First-principles data

r2SCAN+rVV10 run on LiMgCl3 [C2/m] finished: crystal density = 2.28 g/cm3, cohesive energy of the solid = 3.63 eV/atom
r2SCAN+rVV10 run on β-zirconium nitride bromide finished: crystal density = 5.47 g/cm3, energy relative to the most stable decomposition products = -189 meV per atom, cohesive energy of the solid = 6.03 eV/atom
r2SCAN meta-GGA run on AlBeLiO3 [#186] finished: crystal density = 3.29 g/cm3, cohesive energy of the solid = 5.86 eV/atom
r2SCAN+rVV10 run on tantalum oxide trifluoride [#71], ISPIN = 1 finished: crystal density = 6.72 g/cm3, cohesive energy of the solid = 6.11 eV/atom
r2SCAN meta-GGA run on B1 lanthanum monoselenide finished: crystal density = 6.36 g/cm3, cohesive energy of the solid = 5.49 eV/atom, density of states at the Fermi level = 0.635 per eV per atom [lab value: cohesive energy 1062 kJ/mol, or 5.503 eV per atom (extrapolated to 0 K from high temperature, Knudsen effusion mass spectrometry)]
r2SCAN meta-GGA run on ScGa3N4 [Pmn21] finished: crystal density = 5.33 g/cm3, energy relative to the most stable decomposition products = 112 meV per atom, cohesive energy of the solid = 4.89 eV/atom
r2SCAN meta-GGA run on Al5GaMn3Ge [#63] finished: crystal density = 4.92 g/cm3, energy relative to the most stable decomposition products = 59 meV per atom, cohesive energy of the solid = 3.61 eV/atom, density of states at the Fermi level = 0.39 per eV per atom
r2SCAN+rVV10 run on Ir3ThB2 [#191] finished: crystal density = 16.62 g/cm3, cohesive energy of the solid = 7.70 eV/atom, density of states at the Fermi level = 0.304 per eV per atom
DFT (PBE) run on rock-salt titanium(III) nitride [#225] finished: crystal density = 5.37 g/cm3, energy relative to the most stable decomposition products = -329 meV per atom, cohesive energy of the solid = 7.00 eV/atom, density of states at the Fermi level = 0.42 per eV per atom [lab value: density 5.43 g/cm³ (theoretical density), cohesive energy 6.7 eV per atom (rock-salt)]
r2SCAN meta-GGA run on PON [I212121] finished: crystal density = 2.72 g/cm3, energy relative to the most stable decomposition products = -56 meV per atom, cohesive energy of the solid = 4.96 eV/atom
DFT (PBEsol) run on TaRuAs [Pnma] finished: crystal density = 13.20 g/cm3, density of states at the Fermi level = 0.25 per eV per atom
r2SCAN+D4 run on LaSBr [P21/c] finished: crystal density = 4.68 g/cm3, energy relative to the most stable decomposition products = -9 meV per atom [lab value: LaSBr (CeSI type, orthorhombic, Pbca): density 4.72 g/cm³ (X-ray density)]
r2SCAN meta-GGA run on AlRh3V4O16 [C2/m] finished: crystal density = 4.71 g/cm3, energy relative to the most stable decomposition products = 3 meV per atom, cohesive energy of the solid = 5.61 eV/atom
r2SCAN+rVV10 run on niobium dioxide bromide [#31] finished: crystal density = 4.12 g/cm3, energy relative to the most stable decomposition products = 163 meV per atom, cohesive energy of the solid = 5.70 eV/atom
r2SCAN meta-GGA run on Re2ThSi2C [#123] finished: crystal density = 12.08 g/cm3, energy relative to the most stable decomposition products = 87 meV per atom, cohesive energy of the solid = 6.77 eV/atom, density of states at the Fermi level = 0.65 per eV per atom
r2SCAN+rVV10 run on InPbBr3 [#63] finished: crystal density = 5.54 g/cm3, energy relative to the most stable decomposition products = 27 meV per atom, cohesive energy of the solid = 2.95 eV/atom